Rb2K2BeAs2 (R-3m)
functional: r²SCAN+rVV10
formation energy: -0.5 eV/atom

IrSi2 (Fm-3m)
functional: r2SCAN
colour CIELAB (L*): 81
colour CIELAB (a*): 3
colour CIELAB (b*): 32
colour CIELAB (C*): 32